Calculated properties

Within LAK + Landauer transport, B solute at the Ir Σ5(210)[001] STGB (fcc) (interstitial site, solute coverage 1.21 atoms/nm²) (remark: the same calculation in r2SCAN missed its lab check on pure metals' clean boundaries; may not be converged) is found to have an impurity-induced excess boundary resistance (resistance × area) of -0.003 fΩ m², an AR of 0.482 fΩ m², a mean reflection coefficient for electrons of 49.3 % and a Landauer conductance divided by cross-sectional area of 1.024 ×10¹⁵ S/m².

Within r²SCAN, fluorine substituting for oxygen in amorphous indium gallium zinc oxide (In:Ga:Zn = 2:2:1) (at an O position whose bonds measured 1.88 and 1.93 Å to Ga and 2.13 Å to In before the defect was introduced) (remark: a learned potential made the glass; not checked against measurements; one site in one model; in a larger cell the conduction band may take its electrons) is found to have an Ec − ε(-/+) of -0.82 eV.

An ordered monolayer of C6H6O (R-OH → RO* + ½ H2, R = phenyl) on pristine Cu(111) (4.55 molecules/nm², 2 per cell) was studied in rev-vdW-DF2 (remark: this kind of calculation missed its lab check; such changes were mostly too negative), where its WF shift vs. uncoated substrate equals -0.86 eV.

Within LAK + Boltzmann transport with a constant mean free path, Nb5Te4 (I4/m) (geometry optimized at the r²SCAN level) (remark: not checked against measurements) is found to have a transverse orbital magnetoresistance Δρ/ρ at Bλ = 100 T nm (averaged over three axes) of 1.7 %, a transverse orbital magnetoresistance Δρ/ρ at Bλ = 1000 T nm (averaged over three axes) of 57 %, an orbital magnetoresistance with field parallel to current (average of three axes, B times mean free path = 100 T nm) of 0.97 % and an orbital magnetoresistance with field parallel to current (average of three axes, B times mean free path = 1000 T nm) of 23 %.

Within HISS, a Ga vacancy with added 3 H near the interface of amorphous SiO2 on amorphous InGaZnO4 (model 2) (2.4 Å into the a-InGaZnO4 from interface 1) (remark: one site in one model; includes a wider rearrangement of the stack; not checked against measurements) is found to have a reaction energy for defect passivation using H2 molecules as source or sink of atoms, Fermi level at the middle of the amorphous InGaZnO4 band gap (exothermic negative) of -6.05 eV.

Within LDA on r2SCAN+rVV10 geometries, w-ZnO with a 180° domain wall on (21-30) (an IDB* broken by a kink at every 2.5 cells, which steps forward by shifting these kinks along, with both directions across the polar axis strained by +3%) (remark: not checked against measurements) is found to have a domain-wall energy of 169.2 mJ/m² and a barrier to domain-wall propagation by one step, whole wall moving together of 59.4 mJ/m².

perovskite SrSnO3 ((110) film at 0% biaxial strain, space group Pnma, pseudocubic axes a ≤ b) was studied in r2SCAN+rVV10 (remark: not checked against measurements; functionals give different space groups; from finite fields, so perhaps 2-3% low), where its optical dielectric constant along the a axis equals 3.98, its bb component of the electronic dielectric tensor equals 3.95 and its ε∞ along c equals 3.86.

gaseous AsEt3 (name: triethylarsine) was studied in ωB97X-D3(BJ), where its zero-point energy correction equals 5.409 eV.

Within r2SCAN+rVV10, benzotriazole adsorbed on bare C54-TiSi2(001) (coverage 0.64 per nm², intact) (remark: the thin slab distorts; the surface is metastable, as it has a lower form) is found to have a sum of the net atomic Bader charges over the adsorbate of -1.20 e and a Φ(with adsorbate) − Φ(without adsorbate) of -0.29 eV.

O3 on Ni(111) was studied in rev-vdW-DF2 (remark: this method missed its lab check; a stray imaginary mode, so a lower structure may lie near; some starts fell apart, so it may be short-lived), where its Ead (negative = bound) equals -2.95 eV and its formation energy with H2O(g) and H2(g) as reference states equals 5.64 eV.

Within r2SCAN with HSE06 band edges, a silicon substitutional on germanium in rutile GeO2 (P4_2/mnm) (μi = μi(pure element) for every species) (remark: not checked against measurements) is found to have a defect formation enthalpy with the Fermi energy at midgap of -2.91 eV and a stable charge state q at midgap EF of 0.00 e.

the product complex of the gas-phase protolysis Ir(acac)(CO)2 + N2H4 → Ir(NH2NH)(CO)2 + Hacac (singlet; Hacac: acetylacetone (enol), acac: acetylacetonate) was studied in PBE0-D3(BJ)//ωB97X-D3(BJ) (remark: not checked against measurements), where its enthalpy change from the free reactants at 298 K equals 28.1 kJ mol⁻¹.

Within rev-vdW-DF2//r2SCAN+rVV10, a full inhibitor layer of butanethiol (bound by BuSH + OH* → C4H9S* + H2O) on a-SiO2 slab with 4.1 surface OH per nm² (1.45 nm² supercell, coverage of 3.4 molecules/nm²) (remark: r2SCAN+rVV10 missed its lab check on layers' densities and losses; one patch of a glass that a learned potential made; the full layer is unfavourable at 200 °C and 100 Pa; the slab has a lower form; this layer may not form) is found to have a mean per-molecule reaction energy (ΔE) of 0.32 eV and a ΔE_rxn for re-adsorbing the most weakly bound molecule of 0.64 eV.

A Cl atom (in Cl2HSi; bonded to Si; accepting an H bond from O; one of 2 alike) of the adsorbed product of the step O-H* + SiHCl3 → O-SiHCl2* + HCl on hydroxylated α-Al2O3(0001), with 15.3 bridging OH per nm² (coverage 0.73 per nm²) was studied in HSE06 ΔSCF on r2SCAN+rVV10 geometries (remark: not checked against measurements; the product may have lower forms), where its Cl 2p3/2 XPS chemical shift referenced to the Cl atom bonded to Si in the free SiHCl3 molecule equals -2.52 eV.

Within r²SCAN, tetragonal ZrO2 in P42/nmc with Mo at 12.5% of the cation sites and cation vacancies at 6.25% of the cation sites for charge neutrality (cell and ions relaxed to zero stress, single Zr26Mo4O64 SQS cell) (remark: not checked against measurements; the tetragonal cell is distorted, and is tetragonal only on average) is found to have a pseudocubic lattice parameter, shortest axis of 5.110 Å, an intermediate-length cell edge in the pseudocubic setting of 5.115 Å and a longest pseudocubic lattice parameter of 5.215 Å.

a single copper adatom on Ta(110) whose surface layer is a quarter Pb was studied in transition-state theory on r2SCAN+rVV10 (remark: not checked against measurements; the added element's arrangement is assumed), where its per-path rate constant for hopping in the lowest-barrier direction at 25 °C equals 0.0048 s⁻¹, its per-path rate constant for hopping in the lowest-barrier direction at 100 °C equals 4.5 s⁻¹, its per-path rate constant for hopping in the lowest-barrier direction at 250 °C equals 11000 s⁻¹ and its per-path rate constant for hopping in the lowest-barrier direction at 400 °C equals 800000 s⁻¹.

A Br atom (bonded to 2 Ru and Al of the surface) of reacted HBr (split into Br (on Al and Ru) and H (on Ru)) on bare, unpassivated (110) RuAl (coverage = 1.00/nm2) was studied in r2SCAN+rVV10 (remark: other products may be lower), where its bond length between adsorbate Br and surface Ru equals 2.58 Å, its bond length between adsorbate Br and surface Al equals 2.72 Å and its vertical distance above the highest heavy atom of the adsorbate-free surface equals 2.1 Å.

One C atom captured by the Al monovacancy in Ni2Al3 (P-3m1) (the lowest of the inequivalent Al sites, C next to 4 Ni and 1 Al, including the vacancy's formation, C taken from diamond, removed Al referred to the pure element) was studied in PBEsol on rescaled r2SCAN geometries (remark: not checked against measurements), where its solution energy E_sol excluding zero-point energy equals 4.32 eV.

the gas-phase reaction Co(iPr-amd)2 + NH3 → Co(NH2)(iPr-amd) + HiPr-amd (iPr-amd: N,N'-diisopropylacetamidinato) was studied in PBE0-D3(BJ) (remark: not checked against measurements; the saddle lies below the separated products; the reactants first form a complex; the barrier from the reactants' complex may be much higher), where its ΔH‡ (298 K), one step, relative to separated reactants equals -23.9 kJ mol⁻¹ and its ΔS^‡ of the elementary step at 298 K and 1 bar, vs. separated reactants equals -174 J/(mol K).

Within PBE0-D3(BJ)//ωB97X-D3(BJ), gaseous RhCp (name: (cyclopentadienyl)rhodium) (remark: the singlet is spin-contaminated, so the true gap is probably about twice this) is found to have a triplet-to-singlet electronic energy change of 0.27 eV.

Within HSE06, a carbon substitutional on tin in tetragonal rutile SnO2 (μi = μi(pure element) for every species) (remark: not checked against measurements) is found to have a defect formation enthalpy with the Fermi energy at midgap of 5.30 eV, a stable charge state q at midgap EF of 0.00 e, a defect formation energy of the +1 charge state for EF at the valence band edge of 4.14 eV and a defect formation energy of the 0 charge state for EF at the valence band edge of 5.30 eV.

The ligand transfer F* + SiHCl(CH3)2 → H* + SiFCl(CH3)2, which hands H to a top Hf atom (originally bonded to 5 F and 1 O) on amorphous HfO2 film surface carrying 6.7 fluorine atoms per nm² (1.19 nm² surface cell) was studied in r2SCAN+rVV10 (remark: not checked against measurements; one patch of a glass that a learned potential made; the surface is metastable, as it has a lower form), where its E_ads before reaction (negative = bound) equals -1.02 eV, its ΔE_rxn (separated reactants → separated products) equals 0.74 eV, its ΔE from separated reactants to adsorbed products, prior to desorption equals 0.29 eV and its reaction energy of the product desorption step equals 0.44 eV.

An O atom (bonded to 1 In and 2 Ga; 3.05 Å from the defect) at interstitial H (charge +1; as a hydroxyl; nearest metals Ga at 2.3 Å, Zn at 2.5 Å, Zn at 2.7 Å, In at 2.8 Å and In at 3.5 Å) in amorphous InGaZnO4 cooled from the melt at 270 K/ps was studied in r²SCAN (remark: not checked against measurements; a learned potential made the glass; includes a lasting rearrangement of the glass; without the cell's charged background, about 0.2 eV higher per unit of positive charge; with the core hole its sign may differ), where its initial-state O 1s core-level binding energy shift relative to the O average in the defect-free film equals 0.30 eV and its initial-state ΔBE(O 1s) vs. the same atom without the defect equals 0.01 eV.

a free-standing (011) film of 8 cation layers cut from polar orthorhombic (Pca21) ZrO2 (polar axis c, at -1.5% biaxial strain, with 1 × (OH⁻ added on the positive face and H⁺ added on the negative face) per 37 Å² cell) was studied in HSE06 on r2SCAN+rVV10 geometries (remark: not checked against measurements; sensitive to the arrangement of H), where its E_vac(P+ face) − E_vac(P− face) equals 1.05 eV.